Q: What does PET-OMat-S (machine-learned potential) give for Al3P2Sb (space group P3m1)?
A: The softest optical mode frequency at q = 0 (negative if unstable) is 57.94 cm-1.

Q: What does PBEsol give for germanium carbide (GeC) (space group P3m1) (-3% biaxial strain in the (0001) plane)?
A: The softest optical mode frequency at q = 0 (negative if unstable) is 56.76 cm-1, the ε∞ (isotropic average) is 7.821, the mean long-wavelength refractive index is 2.797 and the birefringence Δn (ne − no) is 0.131.

Q: What does SevenNet-0+D3(BJ) (machine-learned potential) give for Sn₂PtS₅Se (space group Cm)?
A: The softest optical mode frequency at q = 0 (negative if unstable) is 49.90 cm-1.

Q: What does PBEsol give for Cd₄TeSe₃ (space group P4̄3m) (on the lattice of Hg4TeSe3)?
A: The softest optical mode frequency at q = 0 (negative if unstable) is 42.00 cm-1.

Q: What does PW91 give for Ba₂LaTi₃O₈ (space group P4/mmm)?
A: The softest optical mode frequency at q = 0 (negative if unstable) is 78.45 cm-1.

Task: estimate the PET-OMat-S (machine-learned potential) result for Ga4NAs2Sb (space group Pmm2).
Answer: softest optical mode frequency at q = 0 (negative if unstable) 48.08 cm-1

Q: What does PBE+D3(BJ) give for indium monotelluride (InTe) (space group P6₃/mmc) (-3.6% biaxial strain in the (0001) plane, other dimensions held)?
A: The softest optical mode frequency at q = 0 (negative if unstable) is 21.23 cm-1.

Task: estimate the vdW-DF-cx result for GaBNSb (space group P6̄m2).
Answer: softest optical mode frequency at q = 0 (negative if unstable) -239.1 cm-1

Q: What does RPBE give for WRu (space group P4/mmm)?
A: The softest optical mode frequency at q = 0 (negative if unstable) is 134.6 cm-1.

Task: estimate the PET-OMat-S (machine-learned potential) result for HfNb₂CrC₄ (space group R3m).
Answer: softest optical mode frequency at q = 0 (negative if unstable) 101.4 cm-1

Q: What does PET-OMat-S (machine-learned potential) give for Mn₆AgAlC₂ (space group P4/mmm)?
A: The softest optical mode frequency at q = 0 (negative if unstable) is 111.4 cm-1.

Task: estimate the AM05 result for Be (space group P63/mmc) (-0.8% biaxial strain in the (0001) plane) (remark: doubtful).
Answer: softest optical mode frequency at q = 0 (negative if unstable) 494.9 cm-1